With DFT-r2SCAN, we obtain for Ta2Ru3Ge2 (No. 160) a Ge 4p orbital occupancy per atom of 2.9 and a centroid of the occupied Ge 4p PDOS (E_VBM = 0) of -4.03 eV.